DFT results

Calculations on ZrVSe4 (space group Pc, #7) (+1.6% biaxial (001) strain at constant perpendicular cell length) with PBEsol yield a net moment of 0.17 μB per atom.

Calculations on SrInVO4 (space group I4mm) (at 7.5 GPa) with SCAN (remark: doubtful: the cells may be in different spin or electronic states, so their differences needn't come from the stated change) yield a net moment of 0.21 μB per atom.